First-principles data

With r²SCAN, we obtain for W on the Mo site at the (114)[11̄0] symmetric tilt grain boundary in C11b MoSi₂ (solute swapped for a Mo atom 2.6 Å from the plane of the boundary, one per 0.81 nm² of boundary area) (remark: not checked against measurements) an E_seg vs. substitutional solute in bulk MoSi₂ (E_seg < 0: segregation favored) of 0.05 eV.
Calculations on Cl substituting for Mo at the coincidence interface of tetragonal MoSi2(110) with two sheets of graphene (one solute atom per 0.71 nm², matched at 4:13 surface cells, rotated by 13.9°, graphene strained by 2.1% and 1.8%) with r2SCAN+rVV10 (remark: not checked against measurements; an idealized interface, with no sites tried inside the graphene; the solute relaxes over 1 Å off that site) yield a segregation energy at the most stable site, relative to a substitutional site in bulk MoSi₂ (negative = favorable segregation) of -5.45 eV.
With r²SCAN, we obtain for Al substituting for Mo at the coincidence interface of tetragonal MoSi₂(110) with O-terminated α-quartz SiO₂(0001) (substituting for Mo on the interface plane, one solute atom per 1.59 nm², matched at 9:7 surface cells, rotated by 19°, SiO2 strained by 4.4% and 4%) (remark: not checked against measurements; an idealized interface, with no sites tried inside the SiO2; the partner has distorted) an E_seg vs. substitutional solute in bulk MoSi₂ (E_seg < 0: segregation favored) of -4.73 eV.
With GGA-PBEsol, we obtain for Si substituting for Mo at the coincidence interface of tetragonal MoSi2(110) with bcc Ta(110) (one antisite atom per 1.06 nm², matched at 3:7 surface cells, rotated by 24.7°, Ta strained by 1.4% and -3.1%) (remark: not checked against measurements; an idealized interface, with no sites tried inside the Ta) a segregation energy at the most stable site, relative to a substitutional site in bulk MoSi₂ (negative = favorable segregation) of -2.81 eV.